Simulation summary

TiAlN$_{2}$(001) (P4/mmm) [rock salt (100)] contact on Au$_{2}$O$_{3}$(010) (Fdd2) by r²SCAN+rVV10 with HSE06 band edges (remark: this method failed a lab check: a barrier's change between two metals on one substrate) → E$_{c}$ − E$_{F}$ at the interface 1.27 eV, E$_{F}$ − E$_{v}$ at the interface 1.23 eV
MnSb(10$\bar{1}$0) (P6$_{3}$/mmc) contact on SrZrO$_{3}$(001) (Pnma) by r²SCAN+rVV10 with HSE06 band edges (remark: this method failed a lab check: a barrier's change between two metals on one substrate) → E$_{c}$ − E$_{F}$ at the interface 1.44 eV, E$_{F}$ − E$_{v}$ at the interface 3.86 eV
AlGaAs$_{2}$(001) covered by NbAl$_{3}$ by r²SCAN with HSE06 band edges (remark: this method failed its lab check) → E$_{c}$ − E$_{F}$ at the interface 0.66 eV, E$_{F}$ − E$_{v}$ at the interface 1.08 eV
Si(110) covered by NiSi$_{2}$, with interfacial Mo by r²SCAN with HSE06 band edges (remark: this method failed its lab check) → E$_{c}$ − E$_{F}$ at the interface 0.31 eV, E$_{F}$ − E$_{v}$ at the interface 0.81 eV
3C-SiC(001) covered by ScSb by r²SCAN with HSE06 band edges (remark: this method failed its lab check) → E$_{c}$ − E$_{F}$ at the interface 0.54 eV, E$_{F}$ − E$_{v}$ at the interface 1.68 eV
TiSe(10$\bar{1}$0) (P6$_{3}$/mmc) contact on YN(100) (Fm$\bar{3}$m) by r²SCAN+rVV10 with HSE06 band edges (remark: this method failed a lab check: a barrier's change between two metals on one substrate) → E$_{c}$ − E$_{F}$ at the interface 0.47 eV, E$_{F}$ − E$_{v}$ at the interface 0.59 eV
P-31m Ta2N(11-2-1) on I-42d AgAlTe2(110) by r²SCAN+rVV10 with HSE06 band edges (remark: this method failed a lab check: a barrier's change between two metals on one substrate) → E$_{c}$ − E$_{F}$ at the interface 0.68 eV, E$_{F}$ − E$_{v}$ at the interface 1.28 eV
Ge(001) covered by ScPt$_{3}$ by r²SCAN with HSE06 band edges (remark: this method failed its lab check) → E$_{c}$ − E$_{F}$ at the interface 0.42 eV, E$_{F}$ − E$_{v}$ at the interface 0.24 eV
VB(010) (Cmcm) contact on Y$_{6}$WO$_{12}$(11$\bar{2}$0) (R$\bar{3}$) by r²SCAN+rVV10 with HSE06 band edges (remark: this method failed a lab check: a barrier's change between two metals on one substrate) → E$_{c}$ − E$_{F}$ at the interface 0.24 eV, E$_{F}$ − E$_{v}$ at the interface 4.18 eV
Si(001) covered by CoSi, with interfacial Hf by r²SCAN with HSE06 band edges (remark: this method failed its lab check) → E$_{c}$ − E$_{F}$ at the interface 0.37 eV, E$_{F}$ − E$_{v}$ at the interface 0.75 eV
c-BN(001) covered by Ta$_{2}$AlC by r²SCAN with HSE06 band edges (remark: this method failed its lab check) → E$_{c}$ − E$_{F}$ at the interface 2.72 eV, E$_{F}$ − E$_{v}$ at the interface 3.07 eV
film of a-Al$_{0.7}$La$_{0.3}$O$_{1.5}$ on GaN by r²SCAN with hybrid band edges (remark: a learned potential made the glass; this method failed a lab check: barrier for electrons) → electron barrier from the semiconductor into the insulator 2.44 eV
Li(110) (Im$\bar{3}$m) contact on ZrO$_{2}$(110) (P2$_{1}$/c) by r²SCAN+rVV10 with HSE06 band edges (remark: this method failed a lab check: a barrier's change between two metals on one substrate) → E$_{c}$ − E$_{F}$ at the interface 0.39 eV, E$_{F}$ − E$_{v}$ at the interface 4.81 eV
ZnO(10$\bar{1}$0) covered by ScPd by r²SCAN with HSE06 band edges (remark: this method failed its lab check) → E$_{c}$ − E$_{F}$ at the interface -0.23 eV, E$_{F}$ − E$_{v}$ at the interface 2.73 eV
ScAs(100) (Fm$\bar{3}$m) contact on LaRhO$_{3}$(001) (Pnma) by r²SCAN+rVV10 with HSE06 band edges (remark: this method failed a lab check: a barrier's change between two metals on one substrate) → E$_{c}$ − E$_{F}$ at the interface 0.82 eV, E$_{F}$ − E$_{v}$ at the interface 1.32 eV
CoSi2 on Si(111), with segregated Ba by r²SCAN with HSE06 band edges (remark: this method failed its lab check) → E$_{c}$ − E$_{F}$ at the interface 0.64 eV, E$_{F}$ − E$_{v}$ at the interface 0.48 eV
Fd-3m SrPd2(111) on P63/mmc GaSe(0001) by r²SCAN+rVV10 with HSE06 band edges (remark: this method failed a lab check: a barrier's change between two metals on one substrate) → E$_{c}$ − E$_{F}$ at the interface 0.17 eV, E$_{F}$ − E$_{v}$ at the interface 1.62 eV
amorphous Si0.9Mg0.1O1.16N0.5 on GaN by r²SCAN with hybrid band edges (remark: a learned potential made the glass; this method failed a lab check: barrier for electrons) → electron barrier from the semiconductor into the insulator 3.031 eV
W$_{2}$C(101) (Pbcn) contact on Y$_{2}$SiO$_{5}$(10$\bar{1}$) (C2/c) by r²SCAN+rVV10 with HSE06 band edges (remark: this method failed a lab check: a barrier's change between two metals on one substrate) → E$_{c}$ − E$_{F}$ at the interface 2.06 eV, E$_{F}$ − E$_{v}$ at the interface 4.50 eV
AlGaN$_{2}$(10$\bar{1}$0) covered by Ni$_{2}$In by r²SCAN with HSE06 band edges (remark: this method failed its lab check) → E$_{c}$ − E$_{F}$ at the interface 2.22 eV, E$_{F}$ − E$_{v}$ at the interface 1.97 eV
Si(001) covered by NiSi, with interfacial Ca by r²SCAN with HSE06 band edges (remark: this method failed its lab check) → E$_{c}$ − E$_{F}$ at the interface 0.42 eV, E$_{F}$ − E$_{v}$ at the interface 0.70 eV
6H-SiC(0001) covered by NbGe$_{2}$ by r²SCAN with HSE06 band edges (remark: this method failed its lab check) → E$_{c}$ − E$_{F}$ at the interface 1.06 eV, E$_{F}$ − E$_{v}$ at the interface 1.85 eV
4H-SiC(0001) covered by Ni$_{2}$Ga$_{3}$ by r²SCAN with HSE06 band edges (remark: this method failed its lab check) → E$_{c}$ − E$_{F}$ at the interface 1.24 eV, E$_{F}$ − E$_{v}$ at the interface 1.90 eV
Si(110) covered by MoSi$_{2}$, with interfacial Er by r²SCAN with HSE06 band edges (remark: this method failed its lab check; 4f levels left out) → E$_{c}$ − E$_{F}$ at the interface 0.36 eV, E$_{F}$ − E$_{v}$ at the interface 0.76 eV
W5Si3 on diamond(001) by r²SCAN with HSE06 band edges (remark: this method failed its lab check) → E$_{c}$ − E$_{F}$ at the interface 4.30 eV, E$_{F}$ − E$_{v}$ at the interface 1.00 eV
P63/mmc Zr(0001) on P4mm PbTiO3(100) by r²SCAN+rVV10 with HSE06 band edges (remark: this method failed a lab check: a barrier's change between two metals on one substrate) → E$_{c}$ − E$_{F}$ at the interface 0.19 eV, E$_{F}$ − E$_{v}$ at the interface 2.67 eV
Au(111) (Fm$\bar{3}$m) contact on SrCaGe(100) (Pnma) by r²SCAN+rVV10 with HSE06 band edges (remark: this method failed a lab check: a barrier's change between two metals on one substrate) → E$_{c}$ − E$_{F}$ at the interface 0.74 eV, E$_{F}$ − E$_{v}$ at the interface 0.12 eV
IrSi on SiGe(110) by r²SCAN with HSE06 band edges → E$_{c}$ − E$_{F}$ at the interface 0.78 eV, E$_{F}$ − E$_{v}$ at the interface 0.25 eV
ScRh$_{3}$(100) (Pm$\bar{3}$m) contact on MgO(100) (Fm$\bar{3}$m) by r²SCAN+rVV10 with HSE06 band edges (remark: this method failed a lab check: a barrier's change between two metals on one substrate) → E$_{c}$ − E$_{F}$ at the interface 3.52 eV, E$_{F}$ − E$_{v}$ at the interface 3.17 eV
GaN(000$\bar{1}$) covered by LaIr$_{2}$ by r²SCAN with HSE06 band edges (remark: this method failed its lab check) → E$_{c}$ − E$_{F}$ at the interface 1.69 eV, E$_{F}$ − E$_{v}$ at the interface 1.46 eV
Ga$_{2}$AsP(001) covered by Rh$_{3}$Se$_{8}$ by r²SCAN with HSE06 band edges (remark: this method failed its lab check) → E$_{c}$ − E$_{F}$ at the interface 1.23 eV, E$_{F}$ − E$_{v}$ at the interface 0.58 eV
TiRe(110) (Pm$\bar{3}$m) contact on Lu$_{2}$O$_{3}$(110) (Ia$\bar{3}$) by r²SCAN+rVV10 with HSE06 band edges (remark: this method failed a lab check: a barrier's change between two metals on one substrate) → E$_{c}$ − E$_{F}$ at the interface 1.31 eV, E$_{F}$ − E$_{v}$ at the interface 4.41 eV